Computed values

With PBEsol (partly with r²SCAN force constants) + T-matrix and Boltzmann transport, we obtain for a substitutional aluminum impurity at the silicon site (Al_Si) in 4H-SiC (4H polytype, Si(h) site, q = -1, no phonon-carrier scattering, defect concentration 1×10²⁰ cm⁻³, directionally averaged) (remark: the same calculation in r2SCAN missed its lab check on dopants that give free carriers; the defect's scattering is probably a little low) a lattice contribution to thermal conductivity at 300 K including boundary scattering with Lb = 20 nm of 30.0 W/(m K), a lattice contribution to thermal conductivity at 300 K including boundary scattering with Lb = 100 nm of 82.1 W/(m K) and a lattice contribution to thermal conductivity at 300 K including boundary scattering with Lb = 1000 nm of 200 W/(m K).